Ga5Mn6 (space group P6_3/mmc) by DFT-r2SCAN → nearest neighbours (Mn–Ga) 2.58 Å
Na2O2STi (space group C2/c) by DFT-r2SCAN → nearest neighbours (Ti–O) 1.89 Å, nearest neighbours (Na–O) 2.29 Å, nearest neighbours (Ti–S) 2.31 Å, nearest neighbours (Na–S) 2.74 Å
AlNi16Y2 (space group R3m) by DFT-r2SCAN → nearest neighbours (Ni–Al) 2.30 Å, nearest neighbours (Ni–Ni) 2.35 Å, nearest neighbours (Y–Ni) 2.88 Å
Fe5O12Y3 garnet by r2SCAN+U → nearest neighbours (Fe–O) 1.87 Å, nearest neighbours (Y–O) 2.36 Å